DFT results

| crystal | system | theory | scissile Co–C bond distance [Å] | Mayer bond order (MBO) of the Co–C bond cleaved during the reaction | scissile Ti–Cl bond distance [Å] | Mayer bond order (MBO) of the Ti–Cl bond cleaved during the reaction | distance between the Co and Cl atoms that become bonded in the reaction [Å] | Mayer bond order of the Co–Cl bond formed in the reaction |
|---|---|---|---|---|---|---|---|---|
| transition structure for formation of CoCl(CO)₃ and Ti(CH₂CHCH₂)Cl₃ via gas-phase ligand exchange of Co(CH₂CHCH₂)(CO)₃ with TiCl₄ | triplet channel, reaction step 2 of 2 | ωB97X-D3(BJ) | 2.53 | 0.45 | 2.39 | 0.71 | 2.41 | 0.44 |